DFT results

crystal	symmetry	system	method	remark	result
PF3 on Rh(111) with 6.0 preadsorbed P atoms per nm²	-	slab cell with a surface area of 1.01 nm²	r2SCAN+rVV10//rev-vdW-DF2	the same calculation in rev-vdW-DF2 missed its lab check on clean surfaces; the slab's lower magnetic state isn't used	binding energy to the surface (negative if bound) -2.06 eV; weakening of adsorption relative to the clean surface (positive if weaker) 0.22 eV
unmodified RuAl (110) surface	-	ordered monolayer of the thiol C12H10S (R-SH → RS* + ½ H2, R = biphenyl-4-yl)	optB88-vdW on rev-vdW-DF2 geometries	this kind of calculation missed its lab check; r2SCAN+rVV10's magnetism here may be an artefact; at one density or more, a ring has leant over, and binds through its carbons	grafting density σ with the lower energy per molecule (tested at 3.19 and 3.99) 3.19 molecules/nm²
ZrO2(-111) (monoclinic, fluorinated surface, 18.0 F/nm²)	-	ligand transfer F* + TiCl4 → Cl* + TiFCl3, which hands Cl to a top Zr atom (originally bonded to 5 F and 3 O; already with 2 Cl in place of as many F), 1.33 nm² slab cell	ωB97M-V//r2SCAN+rVV10	r2SCAN+rVV10 missed its lab check on barriers; a lower path may exist; other bonds change too; the products lie above the transition state; the saddle covers only part of the step; the starting surface has a lower form; the surface is metastable, as it has a lower form	ETS relative to the separated reactants -0.43 eV
H/W(110) at a coverage of 10.6 atoms/nm²	-	recoil ejection of WH from the surface, kick along the outward normal to the entire WH group with the ligands it shares with neighbours, 10 W–W, 2 W–H and 2 H–W surface bonds, W 1.06 Å beneath the top atom, cell area 0.85 nm², 0 K	r²SCAN	this method missed its lab check on differences between elements' cohesive energies	rigid separation energy of neutral WH from the surface (no atoms relaxed) 10.68 eV
InGaAs2	-	primary knock-on gallium atom, CuAu-ordered ZB, 4 As neighbours, 144 atoms, 0 K, ER = 8.29 eV along [-0.75 1 0.93], 65° from the nearest bond, 2.0 Å impact parameter at the In atom 3.6 Å ahead, single run	r2SCAN molecular dynamics	-	primary knock-on atom (PKA) kinetic energy Ek at a simulation time of 58.42 fs 3.34 eV; primary knock-on atom (PKA) kinetic energy Ek at a simulation time of 89.14 fs 1.50 eV; primary knock-on atom (PKA) kinetic energy Ek at a simulation time of 135.65 fs 0.63 eV; primary knock-on atom (PKA) kinetic energy Ek at a simulation time of 195.65 fs 0.31 eV; primary knock-on atom (PKA) kinetic energy Ek at a simulation time of 293.15 fs 0.09 eV; primary knock-on atom (PKA) kinetic energy Ek at a simulation time of 435.65 fs 0.01 eV
reaction Ir(acac)(CO)2* → Ir(CH3C(O)CC(CH3)O)(CO)2* + H* on Ir(211) precovered with 7.7 NH per nm²	-	1.82 nm² cell, acac: acetylacetonate	harmonic transition-state theory on optB88-vdW//rev-vdW-DF2	the same calculation in rev-vdW-DF2 missed its lab check on clean surfaces' barriers; the barrier may be far too high, as the path may not begin at the reactant's lowest pose; may be too fast, as any rise to the separated fragments isn't counted	log10(sr) at 300 °C, with sr the reactive sticking coefficient without blocking by the layer 0.0
borosilicate glass with four B to 15 Si (modelled as Si30B8O72)	-	one H2O molecule, at one cell's bottleneck, in a ring of 6 Si, 4 B and 10 O atoms, centred 1.55 Å from the nearest atom of the undisturbed glass, closest contact H to O 1.86 Å	transition-state theory on r2SCAN+rVV10	not checked against measurements; the glass is a bond-switching model; a lower path may be missing; uncertain by an order of magnitude or more; a real film may be far more permeable	cell-specific log10 permeability (mol/(m s Pa), dilute gas, T = 200 °C) -16.8; cell-specific log10 permeability (mol/(m s Pa), dilute gas, T = 400 °C) -16.2; cell-specific log10 permeability (mol/(m s Pa), dilute gas, T = 900 °C) -15.4
titanium trialuminide (TiAl3)	I4/mmm, No. 139	rhodium diffusing by the vacancy mechanism, starting from Rh_Al + V_Al, lowest-energy pair with Rh moved to the Ti site	optB86b-vdW on r2SCAN geometries	the same calculation in r2SCAN missed its lab check	diffusion activation energy at constant vacancy concentration 0.77 eV
polar o-Hf0.25Zr0.75O2 with 6.25% of the cations replaced by Ba and 3.12% of the O sites left vacant as compensation	-	stress-free, single Zr23Hf7Ba2O62 special quasirandom structure, lowest-barrier path found without constraints for polarization reversal in 32 formula units	GGA-PBEsol	not checked against measurements	ferroelectric switching energy barrier 24.1 meV per formula unit
monoclinic hafnia	P21/c, No. 14	S_O–Ta_Hf center, charge -1, spin 1, on the O site with 3 Hf at a mean 2.08 Å, about C1 symmetry, nucleus: Ta with 6 O at 2.14 to 2.24 Å and 1 S at 2.33 Å, part of the defect and with the most spin	DD-PBE0 on HSE06 geometries	transition-metal guests' couplings missed their lab check; much of the isotropic part may be the PAW potential's error; the PAW potential made test molecules' isotropic parts too large; the orbital term is left out, and may be large; the isotropic part lacks core polarization	¹⁸¹Ta isotropic hyperfine constant a -443 MHz
acid hydrolysis of the Si-O bond in the Si(CH2CH2CF3)(CH3)2-OSiH3 cluster model of a silylated oxide or low-k film by H3O⁺ in aqueous solution	-	plus 3 explicit H2O, etchant conc. 1 M, proceeding directly with no adduct on a path other than the lowest found	ωB97M-V/C-PCM//B3LYP-D4	this method missed its lab check; probably too high, as the hydronium must stay beside the bond	Gibbs free energy barrier at 25 °C (largest rise from the reactants or any preceding minimum) 113.0 kJ mol⁻¹
Ta2AlC	P63/mmc, No. 194	Os_C center	optB86b-vdW on r2SCAN geometries	not checked against measurements; the whole cell distorts, so it may depend on the cell's size	Os impurity formation energy, referenced to bulk Os and diamond 5.88 eV
hydroxylated α-cristobalite SiO2(101) (4.9 OH/nm², single silanols)	-	etch step (*NH)SiF2(CH3) + HF(g) + NH3(g) → *NH2 + NH3(g) + SiF3(CH3)(g) (HF breaking the last Si-N back bond, with NH3 as the proton's relay), A_cell = 1.63 nm²	HSE06-D3(BJ)//r2SCAN+rVV10 with a ωB97M-V cluster correction	not checked against measurements; a proton is already shared or passed in the adsorbed state	total adsorption energy of the two co-adsorbed reactants (negative for exothermic adsorption) -1.60 eV
CH3CHCH adsorbed on the Al-terminated NiAl(100) surface	-	-	rev-vdW-DF2	-	nearest-neighbour C_ads–Al_surf distance 2.00 Å; longest intra-adsorbate C-H bond length 1.12 Å; longest C-C bond length in the adsorbate 1.55 Å
adsorbate-free InAs(110)	-	reaction Si2H6(g) → SiH3* + SiH3* (dissociative adsorption; SiH3 goes to the In atom and SiH3 to the As atom) at two bonded surface atoms (bare In and bare As), in-plane supercell area 1.57 nm²	r2SCAN+rVV10	this method missed its lab check on barriers	barrier height referenced to the adsorbed state 1.47 eV; TS energy vs. separated reactants 0.89 eV; barrier for the reverse reaction 1.80 eV; overall barrier height, largest energy difference between any state and a later, higher one 1.47 eV
gallium nitride (GaN)	-	In_Ga–V_Ga center, total spin moment of 1 μB in the -2 charge state and 0 μB in the -3 charge state	HSE	such energies were too low in their lab check	Eem for electron capture at q = -2 (vertical, if radiative) 0.35 eV; vertical defect-to-conduction-band transition energy, initial charge -3 1.48 eV; Eem for hole capture at q = -3 (vertical, if radiative) 1.73 eV; vertical photoionization energy for hole emission from charge state -2 2.86 eV
OsAl	Pm-3m, No. 221	platinum diffusing by the vacancy mechanism, Al-substitutional, in a pair with V_Al, rich limits at Δμi = 0 or zero vacancy formation energy, whichever is reached first, without other compounds	RPBE on r2SCAN geometries	the same calculation in r2SCAN missed its lab check; a lower, disordered structure isn't counted; an upper bound; diffusion in real samples may be far faster	Os-rich activation energy for diffusion via equilibrium vacancies 5.37 eV; Al-rich activation energy for diffusion via equilibrium vacancies 6.10 eV
splitting of surface-bound SiI3CH3 into surface-bound SiI2CH3 and one iodine adatom on the molybdenum/silicon-terminated (110) face of tetragonal MoSi2	-	-	harmonic transition-state theory on optB88-vdW//rev-vdW-DF2	the same calculation in rev-vdW-DF2 missed its lab check on barriers; the saddle has no imaginary mode on a rigid slab; the barrier may be too low, as DFT didn't follow the whole path; an earlier saddle may be higher	log10(kf/s⁻¹) at 200 °C 9.3; log10(kf/s⁻¹) at 300 °C 9.8; log10(kf/s⁻¹) at 400 °C 10.3; log10 of the reverse rate coefficient in s⁻¹ per surface site at 300 °C, for unit coverages of the reacting species 3.2; log10 of the reaction probability per incident gas molecule at 300 °C 0.0
F penetration into Mo(100)	-	initial state: most stable surface site, final state: most stable subsurface site down to 2.15 Å, moving atom: the most weakly adsorbed of 8 F per cell (10.1 nm⁻²), others remain adsorbed	r2SCAN+rVV10 on rescaled rev-vdW-DF2 geometries	not checked against measurements; a lower route may have been missed; the saddle leads to a state with another adatom moved	effective barrier for the overall process, ZPE not included 4.42 eV
interstitial H near the interface of Al2O3 on cation-terminated In0.5Ga0.5As(001)	-	0.4 Å into the amorphous Al2O3 from interface 1, the upper cation-terminated (001) face of In0.5Ga0.5As against Al2O3, bonded to 1 O at charge +1, bonded to 1 In at charge -1	HSE	one site in one model; includes a wider rearrangement of the stack; the H stays a proton, with its electrons on the stack's own atoms; not converged with the cell's size; a charge may be bound only by the small cell; this method missed its lab check	defect effective U parameter centered on charge state 0 -0.69 eV
amorphous In-Zn oxide (In:Zn = 1:3)	-	In atom (with a share of the trapped electrons; neighbours O at 2.11, 2.31, 2.34 and 2.34 Å; nearest metal Zn at 2.61 Å; 2.2 Å from the defect) at an O vacancy holding one H (charge -1; as H on metal; the missing O was bonded to 1 In and 3 Zn; nearest metals Zn at 1.9 Å, Zn at 2.1 Å, Zn at 2.1 Å, In at 2.2 Å and Zn at 3.1 Å)	LAK on r2SCAN geometries	such values missed their lab check, which had only other elements; a learned potential made the glass; it may ionize in a larger cell; metals trap two of the electrons, and in HSE06 such forms are almost never as stable as charge +1	¹¹⁵In NMR quadrupolar coupling parameter C_Q -259 MHz; EFG asymmetry parameter η 0.34
CH3NH2 adsorbed on the Al-terminated Ni2Al3(10-11) surface	-	-	detailed balance with unit sticking on RPBE//rev-vdW-DF2	the same calculation in rev-vdW-DF2 missed its lab check on binding energies	base-10 logarithm of the desorption rate constant in s⁻¹ at 200 °C 8.9; base-10 logarithm of the desorption rate constant in s⁻¹ at 300 °C 10.1; base-10 logarithm of the desorption rate constant in s⁻¹ at 400 °C 11.0
4H-silicon carbide	P63mc, No. 186	Ru_Si center, 4H, hexagonal Si site, charge state +1, 1 unpaired electron	HSE	rough, as its electronic state depends on the k-points; the force constants are rough	k_stretch(Ru–C) for the 3 nearest C atoms 12.1 eV/Å²; spring constant along the line from ruthenium to the 4th closest carbon atom 12.1 eV/Å²
alpha-aluminum oxide	R-3c, No. 167	Hf_Al–V_Al center, charge -3, spin 1/2, about C1 symmetry, nucleus: Al with 6 O at 1.81 to 2.00 Å, 3.42 Å from the atom with the most spin	r2SCAN on HSE06 geometries	-	atomic spin population (Voronoi partitioning) 0.004 electrons